Simulation summary

DFT (PBEsol) predicts that a single Cu adatom on the Al(111) surface whose outermost layer is one-quarter Ru (remark: not checked against measurements; the adatom is only metastable, as it can enter the surface; a lower site may have been missed; the adatom is metastable, as it's lower once it enters or rearranges the surface; the adatom is partly embedded, or the surface buckles under it; the added element's arrangement is assumed) has a barrier for exchange with a surface atom of 0.089 eV.
DFT (PBEsol) predicts that the band of the torsion of OH bonded to Si (one mode per cell) at the reacting site after the step O-H* + SiMe3(OMe) → O-SiMe2(OMe)* + CH4 on α-cristobalite SiO2(101) surface with 4.9 single silanol groups per nm² (cell covering 1.6 square nanometres) (remark: not checked against measurements; the product may have lower forms; less sure, as it couples to atoms that were held; rough, from few k-points) has an infrared intensity (per cell, summed over both in-plane directions) of 100 km/mol.
r2SCAN+rVV10 gives La-doped polar orthorhombic HfO2 (Pca2₁) with La on 6.25% of cation sites and charge-compensating vacancies on 1.56% of O sites (lattice-matched to the polar phase's (001) plane under -3% biaxial strain, own minimum-energy orientation, cation disorder from a single Hf30La2O63 SQS) (remark: not checked against measurements) a shortest edge of the pseudocubic cell of 4.892 Å, a middle edge of the pseudocubic cell of 5.106 Å and a longest edge of the pseudocubic cell of 5.322 Å.
HSE06 on r2SCAN+rVV10 geometries predicts that La- and H-doped o-ZrO2 (Pca2₁), La on 6.25% of cation sites and H on 3.12% of anion sites (zero stress, one Zr30La2O62H2 SQS supercell, coherent switching path through the t-phase) has a calculated band gap (at the transition state) of 5.47 eV.
PBEsol with a finer k-mesh on r2SCAN+rVV10 geometries gives a shorted FeCAP made of (001)-oriented Pca21 Hf0.5Zr0.5O2 and Mo(110) electrodes (8 cation planes, ordered alloy, bcc Mo strained to fit, abrupt single-domain slab, polarization taken from cubic fluorite, bottom to top, H interstitial sitting between cation planes 2 and 3 from the bottom, one per 79 Å², neutral cell) (remark: not checked against measurements) a formation energy of the added H (relative to H2 at 0 K, uncorrected) of 0.97 eV.
LDA on r2SCAN+rVV10 geometries gives a shorted FeCAP made of (001)-oriented Pca21 HfO2 and W(110) electrodes (8 cation planes thick, bcc W strained to fit the film, abrupt single-domain model, polarization counted from cubic fluorite, with 1 O added for each outermost cation at its top interface, polarized toward the top interface) (remark: the same calculation in HSE06 missed its lab check) an electron barrier (interface that the polarization points away from) of 1.43 eV, an electron barrier (interface that the polarization points toward) of 1.47 eV, a hole barrier (interface that the polarization points away from) of 2.84 eV and a hole barrier (interface that the polarization points toward) of 2.81 eV.
PBEsol on r2SCAN+rVV10 geometries predicts that (Nb, N) co-substituted perovskite BaTiO3 (1 Nb on Ti sites and 1 N on O sites per 8 formula units) (lowest-energy config. found, stress = 0, SG Cm, pseudocubic a ≤ b ≤ c) (remark: not checked against measurements) has a mean Born effective charge of N along a of -2.14 e, a mean Born effective charge of N along b of -2.14 e and a mean Born effective charge of N along c of -5.63 e.
rev-vdW-DF2 gives NiCl2(ad) → NiCl(ad) + Cl(ad) on Al/Ni-terminated NiAl(110) precovered with CH3 at 7.5 × 10¹⁴ cm⁻² (0.94 nm² of surface per periodic cell) (remark: this method puts whole depositions too far uphill; the layer rearranges into a higher form than its reference, and a lower one may exist; the layer rearranges into a lower form than its reference; an adsorbed state may be short-lived; the layer has a lower arrangement that the search missed) a reaction energy (each species adsorbed separately) of -0.95 eV.
PBEsol (partly with r2SCAN force constants) + T-matrix and Boltzmann transport predicts that Gd at the C position in 4H-silicon carbide (4H polytype, C k site, charge state +2, 1 unpaired electron, Gd relaxed off-site, free-carrier scattering neglected, defect concentration 1×10²⁰ cm⁻³) (remark: the same calculation in r2SCAN missed its lab check on dopants that give free carriers; the defect's scattering is probably a little low; leaves out scattering by the defect's spin or reorientation; from a small supercell, whose images affect the defect strongly; rough, as its distortion may be an artifact of one k-point) has a mean phonon-defect scattering rate from the force-constant change alone (2 THz) of 1.3 ns⁻¹, a mean phonon-defect scattering rate from the force-constant change alone (3 THz) of 19 ns⁻¹, a mean phonon-defect scattering rate from the force-constant change alone (4 THz) of 270 ns⁻¹, a mean phonon-defect scattering rate from the force-constant change alone (6 THz) of 110 ns⁻¹, a mean phonon-defect scattering rate from the force-constant change alone (8 THz) of 220 ns⁻¹ and a mean phonon-defect scattering rate from the force-constant change alone (12 THz) of 240 ns⁻¹.
TASK on r2SCAN geometries gives Zn-site-doped InGaZnO4 (R3m, Sb/(Sb + Zn) = 4 at.%, N_Sb = 4.9×10²⁰ cm⁻³) (crystalline, Ga and Zn in distinct layers, ordered neutral dopants, lattice constants fixed at pristine r2SCAN values, dopant site symmetry m, SOC neglected) (remark: not checked against measurements) a Fermi level above the conduction band edge (undoped host with as many electrons in jellium) of 0.718 eV.
rev-vdW-DF2 predicts that a bilayer of SnSSe (Se-Sn-S from the bottom) on GaSe midway between AbbA BcA and AbbA CaB stacking (sites lettered from the bottom, anions in capitals, strained to a common lattice) (remark: not checked against measurements; sensitive to the choice of valence shells) has an energy relative to AbbA BcA stacking of 16.32 meV per unit cell and an interlayer spacing between the facing atomic planes of 3.269 Å.
binary-encounter-Bethe (BEB) theory on G0W0 levels//ωB97X-D3(BJ) predicts that gaseous ScOCl (name: chlorooxoscandium) (remark: not checked against measurements) has a total electron-impact ionization cross section at 100 eV of 9.21 Å², a total electron-impact ionization cross section at 200 eV of 7.39 Å², a total electron-impact ionization cross section at 500 eV of 4.39 Å² and a total electron-impact ionization cross section at 1000 eV of 2.68 Å².
r2SCAN on HSE06 geometries gives Mo on Ti's site in tetragonal SrTiO3 in I4/mcm (charge 0, spin 1, about C4h symmetry, nucleus: O with 1 Ti at 1.88 Å, 1 Mo at 2.02 Å and 4 Sr at 2.78 to 2.80 Å, 2.02 Å from the atom with the most spin, mean of 2 alike) (remark: some of the distortion may be the host's own) a quadrupole coupling eQVzz/h of ¹⁷O of -1.37 MHz and a net spin on the atom (in its Voronoi cell) of 0.050 electrons.
hybrid DFT (HSE06) gives N on O's site next to Y on Zr's site in HfZrO4 in Pc (an ordered alloy, in its lowest form at each charge) (remark: the supercell may bias an open shell's anisotropy; not checked against measurements) a transition level above the valence band top at a hydrostatic volume change of -1.5% (+2/+1) of 1.838 eV, a transition level above the valence band top at a hydrostatic volume change of +1.5% (+2/+1) of 1.857 eV, a transition level above the valence band top at -2% biaxial strain in the (001) plane (+2/+1) of 1.760 eV, a transition level above the valence band top at +2% biaxial strain in the (001) plane (+2/+1) of 1.973 eV, a transition level above the valence band top at -1% strain under uniaxial stress along [100] (+2/+1) of 1.810 eV and a transition level above the valence band top at +1% strain under uniaxial stress along [100] (+2/+1) of 1.879 eV.
r2SCAN+rVV10 predicts that acetylacetone (enol) adsorbed on hydroxylated monoclinic ZrO2(-111), with 2.3 terminal OH, 2.3 bridging OH and 2.3 H2O per nm² (coverage 0.75 per nm², reacted: split into C5H7O2 (on Zr) and H (on O), 1 O-H bond opened) (remark: not checked against measurements; other products may be lower) has a reactive adsorption energy from the gas (negative if exothermic) of -1.47 eV.
r2SCAN+rVV10 predicts that the band of the antisymmetric N-H stretch of weakly hydrogen-bonded NH2 bonded to two Mo (one mode per cell) at the reacting site after the step NH3 → NH2* + H* (NH3 dissociates at a bond to H) on Mo(110) with O occupying threefold hollows at half-monolayer coverage, (2×1) (cell covering 1.1 square nanometres) (remark: such values missed their lab check in r2SCAN+rVV10; the product may have lower forms) has a harmonic wavenumber of 3471 cm-1 and a harmonic wavenumber with D in place of H of 2558 cm-1.
r2SCAN+rVV10 predicts that the reaction O-H* + WCl6 → O-WCl5* + HCl (first ligand exchange) on hydroxylated α-Al2O3(0001) surface with 15.3 nm⁻² of bridging OH (calculated in a cell of 1.37 square nanometers) (remark: the saddle covers only a later part of the step; charges from the smooth valence density) has a Bader charge of the reacting W atom at the transition state of 2.56 e and a Bader charge of the reacting Cl atom at the transition state of -0.62 e.
DFT (r2SCAN) gives ruthenium on Sc sites in the Al3Sc(111) / N-terminated TiN(111) coincidence interface (most favorable segregation site, 1 solute per 0.87 nm², supercell with 1:4 surface cells, rotation angle 0°, in-plane strains in TiN of -3.4% and -3.4%) (remark: an idealized interface, with no sites tried inside the TiN) a shortest Ru-Al distance from the solute of 2.51 Å, a Bader charge of the Ru solute of -2.69 e and a Voronoi volume of the Ru solute of 15.8 Å³.
LC-ωPBE-D3(BJ)/SMD//B3LYP-D4 gives the aqueous cleavage of the Si-O bond of SiF-O at a bridgehead of the cage Si(OSiH2O)3SiH (a cluster model of SiO2) by HF2⁻ (associative attack at 1 molar etchant, with 3 more water molecules included explicitly) (remark: this method missed its lab check; the change with temperature is unreliable) a log10 of the Eyring rate per bond in s⁻¹ (80 °C, 1 mol/L of etchant) of 3.7.
PBEsol (partly with r2SCAN force constants) + T-matrix and Boltzmann transport gives interstitial Mg in w-aluminum nitride (neutral, defect concentration 1 × 10²⁰ cm⁻³) (remark: the same calculation in r2SCAN missed its lab check) a lattice thermal conductivity at 300 K (perpendicular to c) of 108 W/(m K) and a lattice thermal conductivity at 300 K (along c) of 93.1 W/(m K).
a mean-field microkinetic model on RPBE//rev-vdW-DF2 (worse than guessing on published processes) gives thermal ALD of Ru on Ru(10-11) using Ru(acac)3 and HCOOH (doses: 10 Pa for 2 s then 100 Pa for 10 s, with 5 s purges, acac: acetylacetonate) (remark: this model missed its lab check; the precursor already loosens a ligand as it lands; the model has no sink for the precursor's carbon, so any that stays limits growth; no growth of Ru; that may be false, as this functional puts deposition too far uphill) a net Ru growth per cycle (100 °C) of 0.00 atoms/nm², a net Ru growth per cycle (200 °C) of 0.00 atoms/nm², a net Ru growth per cycle (300 °C) of 0.015 atoms/nm² and a net Ru growth per cycle (400 °C) of 0.14 atoms/nm².
DFT (r2SCAN) predicts that R3m InGaZnO4 with 11.1% of the In atoms replaced by Pb (1.4×10²¹ cm⁻³) (crystal with separate Ga and Zn layers, neutral dopants in a periodic supercell, undoped r2SCAN lattice parameters, without SOC) (remark: not checked against measurements; its carriers are neither clearly free nor bound) has a magnetic moment per dopant of 0.93 μB, a magnetic moment on Pb of 0.27 μB and a magnetic moment on Pb's neighbors of 0.56 μB.
LAK on r2SCAN geometries predicts that an O atom (bonded to 4 In; 3.57 Å from the defect) at an O vacancy holding one H (charge +1; as H on metal; the missing O was bonded to 2 In and 2 Ga; nearest metals Ga at 1.8 Å, In at 2.2 Å, Ga at 2.3 Å, In at 2.4 Å and Ga at 3.4 Å) in amorphous oxide of In and Ga in the atomic ratio 2:1 (remark: such values missed their lab check; a learned potential made the glass; the structure isn't a minimum in HSE06) has a quadrupole coupling C_Q of ¹⁷O of -2.62 MHz.
DFT (PBEsol) gives vanadium interstitial migration in cubic yttria in Ia-3 (path: the lowest for long-range travel, charge +2) (remark: the supercell may bias an open shell's anisotropy; not checked against measurements) a lowest principal value of the saddle's elastic dipole less the ground state's orientation average (positive if it expands the crystal) of -4.5 eV, a middle principal value of the saddle's elastic dipole less the ground state's orientation average (positive if it expands the crystal) of 5.9 eV and a highest principal value of the saddle's elastic dipole less the ground state's orientation average (positive if it expands the crystal) of 9.8 eV.